Computed values

tantalum-doped WS2 with a dopant concentration of 10^20.67 cm⁻³, grown at 1100 °C and anion share 0.6 by VASP (PBEsol) (remark: an upper limit) => decimal logarithm of the compensation charge density in cm⁻³ 12
SnS doped to 10^18.5 cm⁻³ with sodium, grown at 300 °C in 10^−2 bar of hydrogen with the anion chemical potential a fraction 1 of the way from the anion-poor to the anion-rich limit, and subsequently annealed at 250 °C by our DFT code (r2SCAN) (remark: hydrogen from H2 or its compound with the anion, whichever gives it the lower chemical potential; an upper limit) => decimal logarithm of the compensation charge density in cm⁻³ 12
Cu2O, doped with 10^15 cm⁻³ N, grown at 950 °C with anion share 0.5 by our DFT code (r2SCAN) => decimal logarithm of the compensation charge density in cm⁻³ 16.54, chemical-potential supersaturation -0.463 eV
Ga-doped Ge (10^19 cm⁻³) grown at 900 °C by VASP (PBEsol) (remark: an upper limit) => decimal logarithm of the compensation charge density in cm⁻³ 12
WSe2, doped with 10^20.25 cm⁻³ Nb, grown at 600 °C with anion share 0.15 by VASP (PBEsol with hybrid band edges) (remark: an upper limit) => decimal logarithm of the compensation charge density in cm⁻³ 12
beryllium-doped GaAs with a dopant concentration of 10^19.5 cm⁻³, grown at 480 °C and anion share 0.4 by VASP (PBEsol) (remark: an upper limit) => decimal logarithm of the compensation charge density in cm⁻³ 12